First-principles data

Task: estimate the r2SCAN shifted to the HSE06 gap result for Ba3PoO6 (P21/c).
Answer: onset of direct absorption at 1 per μm 3.69 eV, computed onset above band gap 0.38 eV, onset of direct absorption at 10 per μm 4.14 eV, direct absorption at 589 nm 0.00 per μm and efficiency of an ideal solar cell 0.5 μm thick by direct absorption 0.5 %

Q: What does r²SCAN give for La3Ni2Si2 (Immm)?
A: The nearest neighbours (Ni–Si) is 2.37 Å, the nearest neighbours (La–Ni) is 2.92 Å and the nearest neighbours (La–Si) is 3.15 Å.